Calculated properties

HISS run on GaAl3N3P (space group Amm2) finished: v_L (polycrystal) = 9.006 km s⁻¹, S-wave velocity of the polycrystalline material = 5.160 km s⁻¹, θ_D from elastic constants = 734.2 K
MACE-MPA-0 (machine-learned potential) run on Pb4Cr (space group Im-3m) (remark: not the ground state) finished: v_L (polycrystal) = 2.184 km s⁻¹, S-wave velocity of the polycrystalline material = 1.076 km s⁻¹, θ_D from elastic constants = 115.3 K